Simulation summary

a 4-atom Mg cluster on bare wurtzite ZnO(10-10), lowest heaped or upright form
functional: r2SCAN+rVV10
shortest Mg-Mg internuclear distance in the cluster: 2.83 Å
shortest interatomic distance to O in the surface: 1.92 Å
total Hirshfeld spin moment of the cluster: 0.4 μ_B
E_adh, frozen free-cluster reference (positive = bound): 6.74 eV

3-atom Mg cluster on TiN(111) capped by 1 ML O occupying the N sites of the following layer, most stable isomer lying flat on the surface
functional: r2SCAN+rVV10
remark: an idealized termination
shortest Mg-Mg internuclear distance in the cluster: 2.98 Å
shortest interatomic distance to O in the surface: 2.01 Å
total Hirshfeld spin moment of the cluster: 0.0 μ_B
E_adh, frozen free-cluster reference (positive = bound): 7.08 eV

2-atom Mg cluster on the bare TiC(100) surface, most stable isomer lying flat on the surface
functional: r2SCAN+rVV10
shortest Mg-Mg internuclear distance in the cluster: 2.81 Å
shortest interatomic distance to C in the surface: 2.13 Å
total Hirshfeld spin moment of the cluster: 0.0 μ_B
E_adh, frozen free-cluster reference (positive = bound): 2.99 eV

3-atom Mg cluster on the bare RuO2(110) surface, lowest in energy among the heaped or upright isomers
functional: GGA-PBEsol
remark: the slab's magnetism may be an artefact
shortest Mg-Mg internuclear distance in the cluster: 2.91 Å
shortest interatomic distance to O in the surface: 1.95 Å
net atomic charge summed over the cluster, Bader method: 2.54 e
total Hirshfeld spin moment of the cluster: 0.8 μ_B
E_adh, frozen free-cluster reference (positive = bound): 6.58 eV

3-atom Mg cluster on bare β-Mo2N(001), most stable isomer lying flat on the surface
functional: GGA-PBEsol
shortest Mg-Mg internuclear distance in the cluster: 3.09 Å
shortest interatomic distance to N in the surface: 2.10 Å
net atomic charge summed over the cluster, Bader method: 2.85 e
total Hirshfeld spin moment of the cluster: 0.0 μ_B
E_adh, frozen free-cluster reference (positive = bound): 5.69 eV

a 5-atom Mg cluster on Ta(110), lowest flat-lying form
functional: r2SCAN+rVV10
shortest Mg-Mg internuclear distance in the cluster: 3.10 Å
shortest interatomic distance to Ta in the surface: 2.87 Å
net atomic charge summed over the cluster, Bader method: 4.64 e
total Hirshfeld spin moment of the cluster: 0.0 μ_B
E_adh, frozen free-cluster reference (positive = bound): 10.24 eV

Mg_4 cluster on α-cristobalite SiO2(101) with 4.9 single silanols per nm², most stable isomer lying flat on the surface
functional: r2SCAN+rVV10
remark: may include a change of the surface itself
shortest Mg-Mg internuclear distance in the cluster: 2.97 Å
shortest interatomic distance to O in the surface: 2.12 Å
net atomic charge summed over the cluster, Bader method: 0.48 e
total Hirshfeld spin moment of the cluster: 0.1 μ_B
E_adh, frozen free-cluster reference (positive = bound): 1.07 eV